DFT results

We ran r²SCAN on silicon substituting for nickel at the Σ5 (210)[001] symmetric tilt grain boundary in fluorite NiSi2 (most stable site, one antisite atom per 1.30 nm²) and found that its minimum Si-Ni separation at the Si antisite is 2.28 angstrom, its minimum Si-Si interatomic distance measured from the antisite atom is 2.34 angstrom, its Bader partial charge of the Si antisite defect atom is 0.23 e and its Voronoi cell volume of the Si antisite atom is 13.9 Å3.